Calculated properties

When the reaction Sn-O-H* + SiCl4 → Sn-O-SiCl3* + HCl (next cycle's ligand exchange; following O-H* + SnCl4 → O-SnCl3* + HCl and then O-SnCl3* + H2O → O-SnCl2(OH)* + HCl and then O-SnCl2(OH)* + H2O → O-SnCl(OH)2* + HCl and then O-SnCl(OH)2* + H2O → O-Sn(OH)3* + HCl; the grafted Sn is bonded to one O and one OH of the surface) on α-cristobalite SiO₂(101) surface with 4.9 single silanol groups/nm² (A_cell = 1.63 nm²) is calculated with transition-state theory on RPBE//r²SCAN+rVV10 (remark: r2SCAN+rVV10 missed its lab check on barriers; a higher saddle may lie on the way; the starting surface has a lower form), the lg(r/s⁻¹) per vacant site for reaction from the gas phase at 100 °C and 1 Torr is -12.9, the lg(r/s⁻¹) per vacant site for reaction from the gas phase at 200 °C and 1 Torr is -10.1, the lg(r/s⁻¹) per vacant site for reaction from the gas phase at 300 °C and 1 Torr is -8.2 and the lg(r/s⁻¹) per vacant site for reaction from the gas phase at 400 °C and 1 Torr is -6.9.